Formula, Case, Theory, Remark, "Initial-state part of the Ga 2p3/2 shift (relative to Ga bonded to 3 C in gaseous GaMe3, after adding the adsorbate-free surface's work function) [eV]"
pristine Ir(111), "Ga atom (bonded to 3 C) of intact adsorbed GaMe3, adsorbate coverage of 0.98 per nm²", r2SCAN ΔSCF on r2SCAN+rVV10 geometries, "not checked against measurements; at best metastable, as a reacted form is lower", 1.55